First-principles data

Formula  Symmetry  Case  Theory  Remark  Result
ScNiGa$_{2}$  Cmcm  (010) surface, 4.7 Å slab  DFT-PBEsol  doubtful  N(E) within ~0.2 eV of E$_{F}$ 0.824 states/eV per atom
BaAgBi  P$\bar{6}$m2  (11$\bar{2}$0) surface, 12.2 Å slab  DFT (LDA)  -  N(E) within ~0.2 eV of E$_{F}$ 0.162 states/eV per atom
YPt$_{2}$Sn  P6$_{3}$/mmc  (10$\bar{1}$0) surface, 7.8 Å slab  r2SCAN+rVV10+SOC  -  N(E) within ~0.2 eV of E$_{F}$ 0.628 states/eV per atom
CrMoCN  P3m1  (11$\bar{2}$0) surface, 7.0 Å slab  DFT-PBEsol  -  N(E) within ~0.2 eV of E$_{F}$ 0.540 states/eV per atom
TiW2AgAl5  Fmm2  (010) surface, 6.7 Å film  SG4  -  N(E) within ~0.2 eV of E$_{F}$ 0.847 states/eV per atom
LaFe$_{2}$Si  -  slab cut parallel to the (11$\bar{2}$0) plane, ca. 8 Å thick, in the ordered crystal's own setting  DFT-PBEsol  -  N(E) within ~0.2 eV of E$_{F}$ 0.941 states/eV per atom; spin polarization P close to the Fermi level -16.95 %; highest spin magnetic moment among all atomic sites 1.505 Bohr magnetons
NbS2  R3m  sheet, 1 layer  rVV10  -  N(E) within ~0.2 eV of E$_{F}$ 0.668 states/eV per atom
Ta$_{4}$GeSi  P4/mcc  (101) surface, 3.9 Å slab  BEEF-vdW  -  N(E) within ~0.2 eV of E$_{F}$ 0.853 states/eV per atom
La$_{2}$Ru$_{2}$Ga$_{2}$C  -  slab cut parallel to the (100) plane, thickness: approx. 13 Å, indexing: ordered cell, substitution: In for outermost Ga  hybrid DFT (HSE06)  -  N(E) within ~0.2 eV of E$_{F}$ 0.451 states/eV per atom
La2Pt6Zn  P-3m1  (0001) surface, 18.2 Å film  vdW-DF-cx  -  N(E) within ~0.2 eV of E$_{F}$ 0.298 states/eV per atom
UHg$_{2}$  P6/mmm  -  DFT (r2SCAN)  -  N(E) within ~0.2 eV of E$_{F}$ 0.639 states/eV per atom; average v$_{F}$ 3.476 10⁵ m/s; spin polarization P close to the Fermi level 46.57 %; highest spin magnetic moment among all atomic sites 3.056 Bohr magnetons
Fe$_{2}$CoNi$_{2}$  R$\bar{3}$m  -  DFT-PBEsol  -  N(E) within ~0.2 eV of E$_{F}$ 1.289 states/eV per atom; spin polarization P close to the Fermi level -41.05 %; shear modulus (VRH average) 67.54 GPa; Hill-averaged Young's modulus 179.6 GPa; C$_{11}$ 283.5 GPa; C$_{12}$ 109.3 GPa
Mg$_{3}$ZnGa$_{4}$  Immm  (100) surface, 6.0 Å slab  r2SCAN+SOC  -  N(E) within ~0.2 eV of E$_{F}$ 0.366 states/eV per atom
V3Ru5  Pbam  (100) surface, 10.4 Å film  vdW-DF-C09  -  N(E) within ~0.2 eV of E$_{F}$ 0.776 states/eV per atom
FeIr$_{2}$Rh  Pmm2  (110) surface, 4.3 Å slab  optB88-vdW  not the ground state  N(E) within ~0.2 eV of E$_{F}$ 1.336 states/eV per atom; spin polarization P close to the Fermi level 4.25 %; highest spin magnetic moment among all atomic sites 2.801 Bohr magnetons
Pt$_{3}$Sn  P6$_{3}$/mmc  -  HSE12s  -  N(E) within ~0.2 eV of E$_{F}$ 0.340 states/eV per atom